First-principles data

r²SCAN run on Cs4 O4 Sn1 in C2/m finished: CBM effective mass = 0.44 m_0
GGA-PBEsol run on Be3 Pb3 S2 Se4 in Cm, -0.75% strain applied along the [010] axis (remark: doubtful) finished: CBM effective mass = 0.77 m_0
GGA-PBEsol run on chalcostibite copper antimony disulphide finished: CBM effective mass = 0.73 m_0
GGA-PBEsol run on Al1 Ba1 F1 O4 Sr2 in I4/mcm, under biaxial strain of -0.8% in the (110) plane (remark: doubtful) finished: CBM effective mass = 1.24 m_0